Relaxed structures from a DFT study of these cases:
- a 2-atom W cluster on hydroxylated monoclinic HfO2(-111), with 2.3 terminal OH and 2.3 bridging OH per nm²
- a single W adatom on hydroxylated monoclinic HfO2(-111), with 2.3 terminal OH and 2.3 bridging OH per nm²
- a 3-atom W cluster on hydroxylated monoclinic HfO2(-111), with 2.3 terminal OH and 2.3 bridging OH per nm²
- a 4-atom W cluster on hydroxylated monoclinic HfO2(-111), with 2.3 terminal OH and 2.3 bridging OH per nm²
- a 5-atom W cluster on hydroxylated monoclinic HfO2(-111), with 2.3 terminal OH and 2.3 bridging OH per nm²
- a 6-atom W cluster on hydroxylated monoclinic HfO2(-111), with 2.3 terminal OH and 2.3 bridging OH per nm²

They can include metastable forms and reference structures, such as a clean host or a free molecule. Learned potentials proposed many of the starting structures, and made any amorphous part.

A slab (H12Hf36O78W3), relaxed in rev-vdW-DF2 with the first 45 atoms held:
129
Lattice="11.8704 0 0 -4.9449 11.0328 0 0 0 29.8" pbc="T T F"
H 5.752 0.768 2.002
H 0.146 4.445 2.002
H 6.412 8.123 2.002
O 6.536 0.736 2.554
O 0.931 4.414 2.554
O 7.197 8.091 2.554
H 7.313 2.318 2.788
H 1.708 5.995 2.788
H -3.897 9.673 2.788
O 7.826 3.063 3.194
O 2.221 6.74 3.194
O -3.384 10.418 3.194
O 10.59 0.437 3.717
O 4.985 4.115 3.717
O -0.62 7.792 3.717
O 4.18 0.523 3.891
O -1.425 4.201 3.891
O 4.84 7.878 3.891
O 1.743 1.993 4.308
Hf 9.5 2.306 4.263
O 8.008 5.67 4.308
Hf 3.895 5.984 4.263
O 2.403 9.348 4.308
Hf -1.71 9.662 4.263
Hf 6.26 0.164 4.484
O 8.253 0.694 4.527
Hf 3.756 2.563 4.467
Hf 0.655 3.842 4.484
O 2.648 4.372 4.527
Hf -1.849 6.241 4.467
Hf 6.92 7.519 4.484
O -2.957 8.05 4.527
Hf 4.416 9.918 4.467
Hf 0.508 0.409 4.787
Hf 6.773 4.087 4.787
Hf 1.168 7.764 4.787
O 5.818 2.115 5.187
O 0.212 5.793 5.187
O 6.478 9.47 5.187
O -0.556 2.245 5.378
O 5.71 5.923 5.378
O 0.105 9.6 5.378
O 8.502 3.201 5.728
O 2.897 6.879 5.728
O -2.708 10.556 5.728
O 3.68 2.772 6.443
O 4.365 10.149 6.445
O -1.899 6.443 6.451
O 6.621 0.164 6.814
O 1.022 3.833 6.826
O 7.28 7.504 6.798
O 0.206 0.307 6.958
O 6.472 3.977 6.963
O 0.869 7.641 6.968
Hf 5.461 1.991 7.339
Hf -0.101 5.648 7.312
Hf 6.151 9.34 7.307
O 4.215 0.39 7.606
Hf -0.26 2.288 7.586
O -1.381 4.089 7.63
Hf 5.999 5.959 7.571
O 4.876 7.776 7.604
Hf 0.399 9.638 7.571
O 9.628 1.688 7.71
O 4.019 5.358 7.722
O -1.578 9.017 7.703
Hf 8.509 3.498 7.77
Hf 2.906 7.17 7.762
Hf -2.703 10.842 7.77
Hf 8.357 0.125 8.011
Hf -2.848 7.468 8.008
Hf 2.792 3.762 8.065
O 1.752 1.791 8.414
O 8.037 5.477 8.382
O 2.454 9.165 8.354
O -3.984 9.299 8.526
O 7.233 1.963 8.583
O 1.623 5.622 8.605
O 4.493 2.91 8.873
O -1.06 6.615 8.907
O 5.201 10.361 8.887
O 5.986 6.277 9.602
O 0.403 9.87 9.613
O -0.286 2.561 9.665
O 3.212 7.245 9.932
O -2.395 10.843 9.927
O 8.85 3.526 9.957
O 8.027 0.007 10.142
O -3.175 7.353 10.123
O 2.405 3.663 10.223
Hf 7.746 5.394 10.532
Hf 2.153 9.042 10.513
Hf 1.517 1.659 10.572
O 5.585 1.354 10.847
Hf 7.552 1.968 10.818
Hf 1.99 5.654 10.827
O 6.269 8.804 10.776
O 6.524 3.821 10.916
Hf -1.12 6.882 10.869
Hf -3.617 9.297 10.854
Hf 5.15 10.602 10.859
O 0.232 0.116 11.022
Hf 4.498 3.322 10.999
O 0.026 5.076 11.029
O 0.9 7.457 11.002
Hf -1.265 3.447 11.146
Hf 5.026 7.229 11.087
Hf -0.617 10.735 11.14
O 4.045 5.428 11.513
O -1.553 8.872 11.495
O 9.542 1.599 11.576
O -2.355 5.335 11.643
O 3.937 9.056 11.633
O 3.234 1.427 11.733
O 6.694 6.423 12.141
O 0.412 2.593 12.203
O 1.125 9.943 12.174
H 7.215 7.164 12.578
O 7.942 8.744 12.799
H 1.622 10.556 12.75
H 0.988 2.926 12.926
O 6.936 1.692 12.981
O 1.985 5.444 13.002
W 4.835 1.933 13.162
H -3.156 8.748 13.386
W 3.66 4.279 13.544
H 1.162 5.448 13.516
H 7.541 1.877 13.719
W 3.79 2.734 15.121

A slab (H12Hf36O78W4), relaxed in r2SCAN+rVV10 with the first 45 atoms held:
130
Lattice="11.8704 0 0 -4.9449 11.0328 0 0 0 29.8" pbc="T T F"
H 5.752 0.768 2.002
H 0.146 4.445 2.002
H 6.412 8.123 2.002
O 6.536 0.736 2.554
O 0.931 4.414 2.554
O 7.197 8.091 2.554
H 7.313 2.318 2.788
H 1.708 5.995 2.788
H -3.897 9.673 2.788
O 7.826 3.063 3.194
O 2.221 6.74 3.194
O -3.384 10.418 3.194
O 10.59 0.437 3.717
O 4.985 4.115 3.717
O -0.62 7.792 3.717
O 4.18 0.523 3.891
O -1.425 4.201 3.891
O 4.84 7.878 3.891
O 1.743 1.993 4.308
Hf 9.5 2.306 4.263
O 8.008 5.67 4.308
Hf 3.895 5.984 4.263
O 2.403 9.348 4.308
Hf -1.71 9.662 4.263
Hf 6.26 0.164 4.484
O 8.253 0.694 4.527
Hf 3.756 2.563 4.467
Hf 0.655 3.842 4.484
O 2.648 4.372 4.527
Hf -1.849 6.241 4.467
Hf 6.92 7.519 4.484
O -2.957 8.05 4.527
Hf 4.416 9.918 4.467
Hf 0.508 0.409 4.787
Hf 6.773 4.087 4.787
Hf 1.168 7.764 4.787
O 5.818 2.115 5.187
O 0.212 5.793 5.187
O 6.478 9.47 5.187
O -0.556 2.245 5.378
O 5.71 5.923 5.378
O 0.105 9.6 5.378
O 8.502 3.201 5.728
O 2.897 6.879 5.728
O -2.708 10.556 5.728
O 3.695 2.786 6.432
O -1.89 6.462 6.429
O 4.373 10.144 6.43
O 6.617 0.161 6.787
O 1.026 3.837 6.809
O 7.277 7.515 6.796
O 0.202 0.3 6.936
O 6.466 3.986 6.954
O 0.866 7.651 6.951
Hf 5.468 1.994 7.318
Hf -0.104 5.649 7.284
Hf 6.159 9.341 7.292
O 4.212 0.397 7.547
Hf -0.265 2.29 7.543
Hf 0.396 9.647 7.549
O -1.383 4.088 7.553
Hf 5.986 5.971 7.597
O 4.879 7.777 7.559
O 9.637 1.686 7.694
Hf 8.514 3.506 7.738
O 4.022 5.365 7.742
Hf 2.921 7.194 7.743
O -1.572 9.022 7.721
Hf -2.691 10.854 7.749
Hf 8.364 0.126 7.965
Hf 2.795 3.76 8.038
Hf -2.847 7.471 7.971
O 8.041 5.488 8.33
O 2.438 9.179 8.316
O 1.743 1.782 8.353
O 7.248 1.956 8.505
O 1.631 5.642 8.543
O -3.976 9.319 8.521
O 4.482 2.882 8.87
O -1.099 6.559 8.862
O 5.199 10.334 8.854
O -0.262 2.637 9.592
O 6.023 6.348 9.623
O 0.416 9.991 9.572
O 8.877 3.535 9.884
O 3.25 7.3 9.896
O -2.364 10.904 9.91
O 8.038 0.017 10.081
O 2.374 3.638 10.141
O -3.162 7.371 10.07
Hf 7.755 5.383 10.441
Hf 1.48 1.692 10.492
Hf 2.157 9.071 10.453
Hf 7.599 1.978 10.71
O 6.523 3.812 10.664
Hf 1.97 5.699 10.671
O 0.835 7.523 10.685
O 5.639 1.365 10.841
Hf -1.128 6.914 10.801
O 6.27 8.785 10.845
Hf -3.608 9.308 10.773
Hf 5.159 10.591 10.811
O 0.244 0.111 10.946
Hf 4.524 3.209 10.99
Hf -1.251 3.489 11.08
O 0.062 5.125 11.073
Hf -0.583 10.822 11.092
O 4.017 5.291 11.182
Hf 4.981 7.223 11.179
O 9.635 1.594 11.422
O -1.542 8.927 11.413
O -2.343 5.336 11.54
O 3.918 9.09 11.584
O 3.165 1.505 11.735
O 0.381 2.608 12.14
O 6.847 6.411 12.148
O 1.085 9.941 12.131
H 7.371 7.255 12.453
O 2.309 6.425 12.634
H 0.957 3.129 12.732
O -3.854 8.608 12.71
H 1.577 10.528 12.719
O 7.406 1.942 12.85
H 1.732 6.941 13.199
H -3.039 8.555 13.217
H 8.277 1.914 13.265
W 3.808 5.029 13.293
W 3.606 2.647 13.579
W 5.876 3.211 13.644
W 5.975 5.538 13.931

A slab (H12Hf36O78W4, net moment 2 μB), relaxed in r2SCAN+rVV10 with the first 45 atoms held:
130
Lattice="11.8704 0 0 -4.9449 11.0328 0 0 0 29.8" pbc="T T F"
H 5.752 0.768 2.002
H 0.146 4.445 2.002
H 6.412 8.123 2.002
O 6.536 0.736 2.554
O 0.931 4.414 2.554
O 7.197 8.091 2.554
H 7.313 2.318 2.788
H 1.708 5.995 2.788
H -3.897 9.673 2.788
O 7.826 3.063 3.194
O 2.221 6.74 3.194
O -3.384 10.418 3.194
O 10.59 0.437 3.717
O 4.985 4.115 3.717
O -0.62 7.792 3.717
O 4.18 0.523 3.891
O -1.425 4.201 3.891
O 4.84 7.878 3.891
O 1.743 1.993 4.308
Hf 9.5 2.306 4.263
O 8.008 5.67 4.308
Hf 3.895 5.984 4.263
O 2.403 9.348 4.308
Hf -1.71 9.662 4.263
Hf 6.26 0.164 4.484
O 8.253 0.694 4.527
Hf 3.756 2.563 4.467
Hf 0.655 3.842 4.484
O 2.648 4.372 4.527
Hf -1.849 6.241 4.467
Hf 6.92 7.519 4.484
O -2.957 8.05 4.527
Hf 4.416 9.918 4.467
Hf 0.508 0.409 4.787
Hf 6.773 4.087 4.787
Hf 1.168 7.764 4.787
O 5.818 2.115 5.187
O 0.212 5.793 5.187
O 6.478 9.47 5.187
O -0.556 2.245 5.378
O 5.71 5.923 5.378
O 0.105 9.6 5.378
O 8.502 3.201 5.728
O 2.897 6.879 5.728
O -2.708 10.556 5.728
O 3.697 2.774 6.434
O -1.895 6.46 6.435
O 4.361 10.114 6.436
O 6.612 0.153 6.784
O 1.016 3.834 6.791
O 7.269 7.509 6.808
O 0.207 0.297 6.943
O 6.468 3.981 6.941
O 0.857 7.649 6.942
Hf 5.492 1.982 7.29
Hf -0.112 5.656 7.296
Hf 6.143 9.332 7.31
Hf -0.264 2.282 7.543
Hf 0.387 9.638 7.532
O 4.219 0.411 7.601
O -1.378 4.089 7.59
Hf 5.988 5.952 7.594
O 4.883 7.761 7.639
O 9.638 1.681 7.686
Hf 8.513 3.497 7.74
O 4.004 5.357 7.679
O -1.589 9.028 7.685
Hf -2.698 10.844 7.749
Hf 2.905 7.173 7.753
Hf 8.368 0.126 7.982
Hf 2.754 3.798 7.997
Hf -2.855 7.465 7.989
O 8.067 5.477 8.326
O 2.407 9.159 8.335
O 1.773 1.79 8.351
O 7.232 1.969 8.489
O 1.62 5.633 8.54
O -3.98 9.308 8.535
O 4.545 2.991 8.847
O -1.072 6.633 8.87
O 5.209 10.332 8.872
O -0.251 2.606 9.573
O 5.98 6.091 9.616
O 0.348 9.898 9.574
O 8.812 3.516 9.903
O 3.182 7.228 9.906
O -2.392 10.875 9.917
O 8.023 0.029 10.037
O 2.42 3.666 10.099
O -3.198 7.34 10.098
Hf 1.493 1.692 10.486
Hf 7.741 5.328 10.46
Hf 2.072 9.044 10.459
O 5.605 1.357 10.754
Hf 7.598 1.92 10.808
Hf 4.506 3.162 10.811
Hf 2.018 5.659 10.815
Hf -1.13 6.886 10.824
Hf -3.628 9.298 10.792
O 0.258 0.126 10.926
O 0.048 5.096 10.929
O 6.253 8.774 10.915
Hf 5.17 10.642 10.854
Hf -1.251 3.485 11.044
O 0.858 7.472 10.962
O 6.529 3.739 11.067
Hf -0.612 10.812 11.061
Hf 4.913 7.133 11.153
O 9.677 1.614 11.419
O -1.589 8.916 11.433
O 4.036 5.085 11.475
O -2.317 5.305 11.545
O 3.263 1.64 11.582
O 3.793 9.245 11.562
O 0.425 2.664 12.115
O 6.922 6.35 12.125
O 1.071 10.052 12.114
H 1.585 10.838 12.472
H 0.974 3.29 12.611
O 7.337 1.234 12.715
H 6.644 5.735 12.825
O 1.942 5.274 12.943
O -3.873 9.024 12.874
H 8.108 1.184 13.289
H 1.184 5.589 13.447
W 3.711 6.376 13.413
W 6.114 8.125 13.406
H -3.096 8.962 13.435
W 3.695 8.758 13.624
W 4.936 7.571 15.291

A slab (H12Hf36O78W4), relaxed in r2SCAN+rVV10 with the first 45 atoms held:
130
Lattice="11.8704 0 0 -4.9449 11.0328 0 0 0 29.8" pbc="T T F"
H 5.752 0.768 2.002
H 0.146 4.445 2.002
H 6.412 8.123 2.002
O 6.536 0.736 2.554
O 0.931 4.414 2.554
O 7.197 8.091 2.554
H 7.313 2.318 2.788
H 1.708 5.995 2.788
H -3.897 9.673 2.788
O 7.826 3.063 3.194
O 2.221 6.74 3.194
O -3.384 10.418 3.194
O 10.59 0.437 3.717
O 4.985 4.115 3.717
O -0.62 7.792 3.717
O 4.18 0.523 3.891
O -1.425 4.201 3.891
O 4.84 7.878 3.891
O 1.743 1.993 4.308
Hf 9.5 2.306 4.263
O 8.008 5.67 4.308
Hf 3.895 5.984 4.263
O 2.403 9.348 4.308
Hf -1.71 9.662 4.263
Hf 6.26 0.164 4.484
O 8.253 0.694 4.527
Hf 3.756 2.563 4.467
Hf 0.655 3.842 4.484
O 2.648 4.372 4.527
Hf -1.849 6.241 4.467
Hf 6.92 7.519 4.484
O -2.957 8.05 4.527
Hf 4.416 9.918 4.467
Hf 0.508 0.409 4.787
Hf 6.773 4.087 4.787
Hf 1.168 7.764 4.787
O 5.818 2.115 5.187
O 0.212 5.793 5.187
O 6.478 9.47 5.187
O -0.556 2.245 5.378
O 5.71 5.923 5.378
O 0.105 9.6 5.378
O 8.502 3.201 5.728
O 2.897 6.879 5.728
O -2.708 10.556 5.728
O 3.694 2.788 6.432
O -1.896 6.457 6.427
O 4.372 10.137 6.432
O 6.618 0.156 6.788
O 1.019 3.82 6.8
O 7.277 7.52 6.795
O 0.205 0.298 6.937
O 0.863 7.656 6.946
O 6.468 3.984 6.951
Hf 5.469 1.994 7.31
Hf -0.101 5.648 7.287
Hf 6.157 9.338 7.295
Hf -0.266 2.282 7.544
O 4.215 0.401 7.557
O -1.377 4.084 7.582
Hf 5.989 5.971 7.589
O 4.879 7.776 7.573
Hf 0.397 9.644 7.552
O 9.631 1.68 7.681
Hf 8.516 3.502 7.733
O 4.033 5.362 7.739
Hf 2.913 7.178 7.748
O -1.575 9.032 7.715
Hf -2.689 10.857 7.748
Hf 8.364 0.119 7.966
Hf 2.778 3.778 8.036
Hf -2.844 7.474 7.968
O 8.045 5.484 8.325
O 2.437 9.168 8.327
O 1.749 1.786 8.356
O 7.248 1.953 8.504
O 1.638 5.633 8.496
O -3.972 9.325 8.533
O -1.101 6.594 8.845
O 4.488 2.899 8.86
O 5.209 10.342 8.859
O -0.278 2.557 9.6
O 6.037 6.351 9.612
O 0.41 9.978 9.579
O 8.874 3.528 9.88
O 3.24 7.278 9.923
O -2.366 10.925 9.927
O 8.038 0.009 10.079
O 2.382 3.629 10.148
O -3.165 7.362 10.07
Hf 7.755 5.379 10.435
Hf 1.475 1.694 10.49
Hf 2.152 9.059 10.464
Hf 7.601 1.967 10.704
O 6.526 3.805 10.658
O 0.829 7.518 10.7
O 5.638 1.36 10.82
Hf 1.949 5.707 10.761
Hf -1.131 6.902 10.793
O 6.273 8.78 10.841
Hf -3.606 9.304 10.777
Hf 5.161 10.59 10.817
Hf 4.528 3.191 10.935
O 0.003 5.089 10.899
O 0.253 0.104 10.996
Hf -1.265 3.487 11.061
Hf -0.577 10.81 11.101
O 4.075 5.264 11.184
Hf 4.987 7.222 11.154
O 9.619 1.581 11.435
O -1.555 8.932 11.412
O -2.359 5.331 11.558
O 3.922 9.085 11.585
O 3.206 1.527 11.757
O 0.38 2.641 12.142
O 1.087 9.944 12.122
O 6.808 6.374 12.157
H 7.348 7.222 12.463
H 0.945 3.223 12.681
O 2.095 6.038 12.685
O 8.011 8.537 12.701
O 7.384 2.002 12.849
H 1.569 10.441 12.792
W 3.65 4.957 13.236
H -3.041 8.465 13.201
H 8.25 1.979 13.274
W 3.499 2.633 13.589
W 5.788 3.196 13.603
W 5.849 5.534 13.887
H 2.905 3.986 14.759

A slab (H12Hf36O78W4), relaxed in PBEsol with the first 45 atoms held:
130
Lattice="11.8704 0 0 -4.9449 11.0328 0 0 0 29.8" pbc="T T F"
H 5.752 0.768 2.002
H 0.146 4.445 2.002
H 6.412 8.123 2.002
O 6.536 0.736 2.554
O 0.931 4.414 2.554
O 7.197 8.091 2.554
H 7.313 2.318 2.788
H 1.708 5.995 2.788
H -3.897 9.673 2.788
O 7.826 3.063 3.194
O 2.221 6.74 3.194
O -3.384 10.418 3.194
O 10.59 0.437 3.717
O 4.985 4.115 3.717
O -0.62 7.792 3.717
O 4.18 0.523 3.891
O -1.425 4.201 3.891
O 4.84 7.878 3.891
O 1.743 1.993 4.308
Hf 9.5 2.306 4.263
O 8.008 5.67 4.308
Hf 3.895 5.984 4.263
O 2.403 9.348 4.308
Hf -1.71 9.662 4.263
Hf 6.26 0.164 4.484
O 8.253 0.694 4.527
Hf 3.756 2.563 4.467
Hf 0.655 3.842 4.484
O 2.648 4.372 4.527
Hf -1.849 6.241 4.467
Hf 6.92 7.519 4.484
O -2.957 8.05 4.527
Hf 4.416 9.918 4.467
Hf 0.508 0.409 4.787
Hf 6.773 4.087 4.787
Hf 1.168 7.764 4.787
O 5.818 2.115 5.187
O 0.212 5.793 5.187
O 6.478 9.47 5.187
O -0.556 2.245 5.378
O 5.71 5.923 5.378
O 0.105 9.6 5.378
O 8.502 3.201 5.728
O 2.897 6.879 5.728
O -2.708 10.556 5.728
O 3.693 2.789 6.426
O -1.889 6.458 6.43
O 4.375 10.151 6.432
O 6.618 0.158 6.794
O 1.024 3.841 6.81
O 7.278 7.528 6.799
O 0.203 0.297 6.935
O 0.87 7.651 6.949
O 6.47 3.987 6.951
Hf 5.468 1.992 7.311
Hf -0.1 5.643 7.279
Hf 6.148 9.34 7.284
O 4.211 0.391 7.529
Hf -0.264 2.294 7.546
O -1.385 4.09 7.56
Hf 5.996 5.975 7.593
O 4.873 7.777 7.553
Hf 0.395 9.646 7.551
O 9.635 1.688 7.698
Hf 8.504 3.51 7.75
Hf 2.919 7.186 7.749
O -1.581 9.025 7.718
Hf -2.689 10.864 7.737
O 4.029 5.368 7.751
Hf 8.362 0.135 7.975
Hf 2.8 3.763 8.039
Hf -2.844 7.462 7.971
O 1.737 1.786 8.348
O 8.04 5.496 8.334
O 2.435 9.175 8.323
O 7.245 1.953 8.511
O -3.981 9.323 8.541
O 1.63 5.646 8.551
O 4.465 2.854 8.848
O -1.083 6.582 8.853
O 5.195 10.322 8.861
O -0.271 2.616 9.591
O 6.036 6.384 9.605
O 0.398 9.97 9.579
O 8.874 3.535 9.894
O 3.23 7.287 9.92
O -2.355 10.904 9.88
O 8.033 0.018 10.088
O 2.355 3.638 10.13
O -3.15 7.383 10.071
Hf 2.16 9.07 10.444
Hf 1.49 1.697 10.493
Hf 7.724 5.403 10.481
O 6.519 3.811 10.648
Hf 7.596 1.991 10.722
Hf 1.967 5.688 10.686
Hf -3.596 9.344 10.685
Hf -1.127 6.899 10.792
O 0.845 7.519 10.764
Hf 5.15 10.598 10.816
O 0.249 0.117 10.939
O 5.634 1.357 10.879
O 6.299 8.822 10.91
Hf 4.503 3.19 10.98
O 0.045 5.108 10.997
Hf -1.256 3.485 11.069
Hf -0.588 10.818 11.113
O 4.027 5.281 11.163
Hf 5.036 7.222 11.192
O 9.621 1.587 11.437
O -2.335 5.349 11.545
O -1.592 8.934 11.453
O 3.92 9.084 11.583
O 3.132 1.431 11.778
O 0.38 2.623 12.134
O 6.809 6.403 12.119
O 1.088 9.932 12.138
H 7.558 7.671 12.623
H 0.979 3.168 12.702
H 1.583 10.56 12.699
O 2.104 6.282 12.791
O -3.821 8.574 12.767
O 7.401 2.028 12.863
H 1.928 7.205 13.047
H -2.918 8.39 13.093
W 3.778 5.136 13.233
H 8.282 2.019 13.285
W 3.572 2.758 13.462
W 5.857 3.32 13.557
W 5.969 5.648 13.832

A slab (H12Hf36O78W4), relaxed in rev-vdW-DF2 with the first 45 atoms held:
130
Lattice="11.8704 0 0 -4.9449 11.0328 0 0 0 29.8" pbc="T T F"
H 5.752 0.768 2.002
H 0.146 4.445 2.002
H 6.412 8.123 2.002
O 6.536 0.736 2.554
O 0.931 4.414 2.554
O 7.197 8.091 2.554
H 7.313 2.318 2.788
H 1.708 5.995 2.788
H -3.897 9.673 2.788
O 7.826 3.063 3.194
O 2.221 6.74 3.194
O -3.384 10.418 3.194
O 10.59 0.437 3.717
O 4.985 4.115 3.717
O -0.62 7.792 3.717
O 4.18 0.523 3.891
O -1.425 4.201 3.891
O 4.84 7.878 3.891
O 1.743 1.993 4.308
Hf 9.5 2.306 4.263
O 8.008 5.67 4.308
Hf 3.895 5.984 4.263
O 2.403 9.348 4.308
Hf -1.71 9.662 4.263
Hf 6.26 0.164 4.484
O 8.253 0.694 4.527
Hf 3.756 2.563 4.467
Hf 0.655 3.842 4.484
O 2.648 4.372 4.527
Hf -1.849 6.241 4.467
Hf 6.92 7.519 4.484
O -2.957 8.05 4.527
Hf 4.416 9.918 4.467
Hf 0.508 0.409 4.787
Hf 6.773 4.087 4.787
Hf 1.168 7.764 4.787
O 5.818 2.115 5.187
O 0.212 5.793 5.187
O 6.478 9.47 5.187
O -0.556 2.245 5.378
O 5.71 5.923 5.378
O 0.105 9.6 5.378
O 8.502 3.201 5.728
O 2.897 6.879 5.728
O -2.708 10.556 5.728
O 3.691 2.787 6.446
O -1.895 6.461 6.444
O 4.368 10.143 6.444
O 6.621 0.161 6.803
O 1.03 3.837 6.826
O 7.28 7.514 6.812
O 0.202 0.297 6.953
O 6.465 3.983 6.97
O 0.866 7.646 6.969
Hf 5.469 1.993 7.333
Hf -0.105 5.648 7.3
Hf 6.158 9.34 7.308
O 4.208 0.395 7.567
Hf -0.262 2.29 7.569
O -1.387 4.086 7.575
Hf 5.989 5.971 7.625
O 4.874 7.775 7.582
Hf 0.398 9.646 7.577
O 9.636 1.681 7.713
O -1.572 9.017 7.741
Hf 8.507 3.499 7.759
O 4.022 5.359 7.763
Hf 2.915 7.184 7.763
Hf -2.697 10.846 7.769
Hf 8.363 0.12 7.999
Hf -2.849 7.464 8.005
Hf 2.794 3.753 8.072
O 1.741 1.778 8.387
O 8.039 5.484 8.364
O 2.437 9.173 8.351
O 7.242 1.949 8.545
O 1.626 5.634 8.584
O -3.981 9.313 8.56
O 4.487 2.873 8.905
O -1.097 6.553 8.899
O 5.203 10.326 8.892
O -0.27 2.626 9.634
O 0.407 9.983 9.615
O 6.016 6.343 9.664
O 8.876 3.53 9.924
O 3.255 7.289 9.938
O -2.361 10.897 9.949
O 8.036 0.008 10.127
O -3.165 7.363 10.118
O 2.374 3.627 10.191
Hf 1.479 1.68 10.541
Hf 7.75 5.376 10.492
Hf 2.156 9.063 10.5
O 6.515 3.807 10.731
Hf 1.972 5.689 10.725
O 0.835 7.514 10.742
Hf 7.6 1.972 10.769
Hf -3.606 9.302 10.831
O 5.636 1.353 10.905
Hf -1.133 6.9 10.852
O 6.271 8.773 10.896
Hf 5.156 10.58 10.861
O 0.241 0.102 11.008
Hf 4.511 3.185 11.037
Hf -1.254 3.476 11.142
O 0.06 5.115 11.123
Hf 4.982 7.213 11.242
Hf -0.587 10.807 11.163
O 4.024 5.272 11.252
O 9.632 1.584 11.486
O -1.546 8.912 11.484
O -2.349 5.324 11.611
O 3.915 9.079 11.653
O 3.155 1.488 11.813
O 0.381 2.595 12.205
O 6.838 6.399 12.226
O 1.093 9.923 12.199
H 7.374 7.259 12.535
O 2.287 6.413 12.714
H 0.971 3.108 12.811
O 8.011 8.598 12.783
H 1.591 10.519 12.789
O 7.406 1.909 12.921
H 8.285 1.887 13.347
H 1.714 6.974 13.26
H -3.037 8.542 13.296
W 3.781 5.02 13.373
W 3.585 2.645 13.657
W 5.871 3.193 13.686
W 5.949 5.531 14.02

A slab (H12Hf36O78W4, net moment 2 μB), relaxed in PBEsol with the first 45 atoms held:
130
Lattice="11.8704 0 0 -4.9449 11.0328 0 0 0 29.8" pbc="T T F"
H 5.752 0.768 2.002
H 0.146 4.445 2.002
H 6.412 8.123 2.002
O 6.536 0.736 2.554
O 0.931 4.414 2.554
O 7.197 8.091 2.554
H 7.313 2.318 2.788
H 1.708 5.995 2.788
H -3.897 9.673 2.788
O 7.826 3.063 3.194
O 2.221 6.74 3.194
O -3.384 10.418 3.194
O 10.59 0.437 3.717
O 4.985 4.115 3.717
O -0.62 7.792 3.717
O 4.18 0.523 3.891
O -1.425 4.201 3.891
O 4.84 7.878 3.891
O 1.743 1.993 4.308
Hf 9.5 2.306 4.263
O 8.008 5.67 4.308
Hf 3.895 5.984 4.263
O 2.403 9.348 4.308
Hf -1.71 9.662 4.263
Hf 6.26 0.164 4.484
O 8.253 0.694 4.527
Hf 3.756 2.563 4.467
Hf 0.655 3.842 4.484
O 2.648 4.372 4.527
Hf -1.849 6.241 4.467
Hf 6.92 7.519 4.484
O -2.957 8.05 4.527
Hf 4.416 9.918 4.467
Hf 0.508 0.409 4.787
Hf 6.773 4.087 4.787
Hf 1.168 7.764 4.787
O 5.818 2.115 5.187
O 0.212 5.793 5.187
O 6.478 9.47 5.187
O -0.556 2.245 5.378
O 5.71 5.923 5.378
O 0.105 9.6 5.378
O 8.502 3.201 5.728
O 2.897 6.879 5.728
O -2.708 10.556 5.728
O 3.699 2.781 6.434
O -1.893 6.467 6.434
O 4.363 10.118 6.435
O 6.613 0.158 6.784
O 1.016 3.837 6.791
O 7.269 7.511 6.809
O 0.211 0.299 6.941
O 6.472 3.981 6.939
O 0.86 7.651 6.939
Hf 5.49 1.979 7.283
Hf -0.114 5.654 7.29
Hf 6.143 9.329 7.304
Hf -0.26 2.287 7.541
Hf 0.391 9.643 7.532
O 4.215 0.412 7.592
O -1.381 4.089 7.579
Hf 5.992 5.956 7.591
O 4.88 7.761 7.629
O 9.641 1.684 7.694
Hf 8.509 3.496 7.739
O 4.005 5.362 7.687
O -1.585 9.032 7.696
Hf 2.898 7.175 7.753
Hf -2.702 10.845 7.75
Hf 8.371 0.129 7.985
Hf 2.755 3.806 8.002
Hf -2.854 7.471 7.993
O 8.066 5.478 8.326
O 2.401 9.164 8.338
O 1.769 1.794 8.352
O 7.233 1.966 8.493
O 1.617 5.635 8.541
O -3.98 9.308 8.535
O 4.545 2.989 8.841
O -1.077 6.625 8.867
O 5.21 10.329 8.868
O -0.249 2.625 9.57
O 5.981 6.095 9.613
O 0.349 9.915 9.572
O 8.813 3.518 9.902
O 3.177 7.235 9.898
O -2.396 10.879 9.919
O 8.034 0.03 10.039
O 2.427 3.676 10.1
O -3.198 7.346 10.099
Hf 1.494 1.698 10.485
Hf 7.74 5.327 10.457
Hf 2.065 9.047 10.47
O 5.61 1.369 10.768
Hf 7.603 1.927 10.798
Hf 4.505 3.16 10.803
Hf 2.02 5.674 10.821
Hf -1.137 6.886 10.819
Hf -3.624 9.308 10.79
Hf 5.169 10.645 10.848
O 0.256 0.135 10.931
O 0.847 7.478 10.948
O 6.254 8.786 10.918
Hf -1.247 3.489 11.047
O 0.048 5.108 10.952
O 6.531 3.742 11.07
Hf 4.911 7.141 11.13
Hf -0.605 10.815 11.065
O 9.675 1.622 11.429
O -1.593 8.922 11.436
O 4.041 5.085 11.491
O -2.318 5.307 11.536
O 3.268 1.644 11.572
O 3.802 9.243 11.566
O 0.435 2.679 12.111
O 6.919 6.353 12.127
O 1.076 10.073 12.107
H 1.617 10.891 12.453
H 0.991 3.353 12.563
O 7.333 1.182 12.695
H 6.564 5.741 12.813
O 1.958 5.226 12.946
O -3.882 9.014 12.872
H 8.133 1.094 13.243
W 3.716 6.346 13.37
W 6.123 8.105 13.372
H -3.092 8.945 13.433
H 1.212 5.564 13.469
W 3.694 8.716 13.606
W 4.936 7.531 15.266
